First-principles data

elemental ruthenium (space group P6_3/mmc), solute Au on the (0001) surface, Au dopant in a topmost-layer Ru site at the B-step foot (close-packed step, triangular riser), line density 1 per 8.1 Å of step, non-reconstructed (01-19) vicinal face, A-B step alternation, 10.5 Å mean terrace width
functional: GGA-PBEsol
Δz above the unrelaxed step-edge atoms: -1.96 Å
signed horizontal distance from the ideal, unrelaxed step edge (downhill positive): 0.89 Å
shortest gold-ruthenium distance: 2.65 Å

palladium (space group Fm-3m), solute In on the (111) surface, In_ad attached to the A step, unreconstructed (557) vicinal with 13.4 Å wide terraces, step coverage 1 In per 8.2 Å
functional: GGA-PBEsol
Δz above the unrelaxed step-edge atoms: -0.03 Å
signed horizontal distance from the ideal, unrelaxed step edge (downhill positive): 2.26 Å
shortest indium-palladium distance: 2.68 Å

copper (space group Fm-3m), adsorbed atomic Cl on the (111) surface, unreconstructed vicinal (332), close-packed B-type steps (triangular microfacet), terrace width 11.7 Å, one Cl per 7.6 Å of step length, Cl in an fcc site at the step, bound to 2 step-edge and 1 terrace Cu
functional: GGA-PBEsol
Δz above the unrelaxed step-edge atoms: 1.72 Å
signed horizontal distance from the ideal, unrelaxed step edge (downhill positive): -0.45 Å
shortest chlorine-copper distance: 2.27 Å

Ag (space group Fm-3m), adsorbed atomic Cl on the (111) surface, unreconstructed, with the B step (close-packed, with a triangular microfacet), on the vicinal (332) surface with terraces 13.2 Å wide, one Cl per 8.6 Å of step, with Cl at the step, in an hcp hollow, bonded to 1 Ag of the step's edge and 2 Ag of the terrace
functional: GGA-PBEsol
Δz above the unrelaxed step-edge atoms: 1.93 Å
signed horizontal distance from the ideal, unrelaxed step edge (downhill positive): -1.56 Å
shortest chlorine-silver distance: 2.56 Å

nickel (space group Fm-3m), adsorbed atomic S on the (111) surface, unreconstructed, with the A step (close-packed, with a square microfacet), on the vicinal (557) surface with terraces 12.0 Å wide, one S per 7.3 Å of step, with S at the step, bonded to 2 Ni of the step's foot, 2 Ni of the step's edge and 1 Ni of the terrace
functional: GGA-PBEsol
Δz above the unrelaxed step-edge atoms: -0.24 Å
signed horizontal distance from the ideal, unrelaxed step edge (downhill positive): 1.80 Å
shortest sulfur-nickel distance: 2.19 Å

wolfram (space group Im-3m), solute Cu on the (110) surface, unreconstructed vicinal (5 4 -1) surface, steps along [1-11], terrace width 11.6 Å, one Cu per 8.2 Å of step length, Cu substituting for a step-edge W atom
functional: GGA-PBEsol
Δz above the unrelaxed step-edge atoms: -0.21 Å
signed horizontal distance from the ideal, unrelaxed step edge (downhill positive): -0.13 Å
shortest copper-tungsten distance: 2.52 Å

Rh (space group Fm-3m), solute Ni on the (111) surface, unreconstructed, with the B step (close-packed, with a triangular microfacet), on the vicinal (332) surface with terraces 12.3 Å wide, one Ni per 8.0 Å of step, with Ni in place of a top-layer Rh atom at the step's foot
functional: GGA-PBEsol
Δz above the unrelaxed step-edge atoms: -2.20 Å
signed horizontal distance from the ideal, unrelaxed step edge (downhill positive): 0.80 Å
shortest nickel-rhodium distance: 2.58 Å

molybdenum (space group Im-3m), solute Ag on the (110) surface, substitutional Ag on a top-layer Mo site at the step foot of unreconstructed vicinal (5 4 -1), 11.5 Å wide terraces, one Ag every 8.1 Å along the [1-11] step direction
functional: GGA-PBEsol
Δz above the unrelaxed step-edge atoms: -1.83 Å
signed horizontal distance from the ideal, unrelaxed step edge (downhill positive): 1.54 Å
shortest silver-molybdenum distance: 2.71 Å

platinum (space group Fm-3m), adsorbed atomic S on the (111) surface, surface: unreconstructed (557), step type: A, terrace width: 13.6 Å, step length per S: 8.3 Å, site: fcc hollow at step, coordination: 1 Pt (edge) + 2 Pt (terrace)
functional: GGA-PBEsol
Δz above the unrelaxed step-edge atoms: 1.51 Å
signed horizontal distance from the ideal, unrelaxed step edge (downhill positive): -1.69 Å
shortest sulfur-platinum distance: 2.26 Å